1. clean Si(001)-2×1 at an in-plane strain of +3.0%, neutral S atom on Si's site, in-plane supercell area 2.51 nm²: rev-vdW-DF2//r2SCAN+rVV10 (remark: r2SCAN+rVV10 missed its lab check; a bare dimer is flat rather than buckled in some state; its electronic state is in doubt; on this stretched face a flat dimer may be lower; the dopant has lost some of that site's bonds; the reference's carrier lies at the surface, so it depends on that one's depth) E(layer 4, between dimer rows) − E(layer 9) -0.28 eV, E(layer 6) − E(layer 9) -0.24 eV